First-principles data

Q: What does r2SCAN give for Na4Ti11O24 in Cmcm?
A: The formation energy is -3.14 eV per atom.